Simulation summary

Formula, System, Theory, Remark, Result
rutile cell of 8 TiO2 formula units with 1 Ti replaced with Mg and 1 O atom removed, "lowest arrangement found, (101) film clamped to the lattice of SnO2, space group P1, the ideal rutile cell's axes, single domain at 0 K and fixed strain", r²SCAN+rVV10 with PBEsol's Born charges and ε∞, "this method missed its lab check; for one orientation of the dopants; the cell is polar, so this may be a frozen ferroelectric's response; undoped rutile TiO2 comes out much too soft", average static dielectric constant 86.6; static dielectric constant perpendicular to the film 86.3; total (electronic + ionic) dielectric constant along a 67.3; static dielectric constant along b 53.3; static εr along c 139
scandium-doped TiO2 anatase with interstitial hydrogen (1 Sc in place of Ti and 1 H_int in 8 formula units), "lowest arrangement found, stress-free, space group Cm, the ideal anatase cell's axes a ≤ b, single domain at 0 K and fixed strain", DFT (PBEsol), the same calculation in r2SCAN+rVV10 missed its lab check, average static dielectric constant 48.2; total (electronic + ionic) dielectric constant along a 59.8; static dielectric constant along b 59.6; static εr along c 25.0
O-deficient orthorhombic Pca2_1 Hf0.5Zr0.5O2 with uncompensated vacancies on 6.25% of the O sites, "stress-free, one quasi-random Hf16Zr16O60 cell", hybrid DFT (HSE06), not checked against measurements, "mean strain-clamped static permittivity, electronic plus ionic 22.5; mean electronic dielectric constant 5.27; static dielectric constant for E ∥ a (long axis), clamped cell 20.0; static dielectric constant along b at fixed strain 24.2; static relative permittivity εr along the polar c-axis at constant strain 23.4"
"Y,Ta-codoped polar orthorhombic Hf0.5Zr0.5O2 (Pca2₁) with 6.25% Y and 6.25% Ta on the cation sites", "(001) film at -2% biaxial strain, one quasi-random Hf14Zr14Y2Ta2O64 cell", r²SCAN+rVV10, not checked against measurements, "mean strain-clamped static permittivity, electronic plus ionic 21.8; out-of-plane static dielectric constant at fixed strain 23.4; mean electronic dielectric constant 4.91; static dielectric constant for E ∥ a (long axis), clamped cell 19.2; static dielectric constant along b at fixed strain 23.0; static relative permittivity εr along the polar c-axis at constant strain 23.4"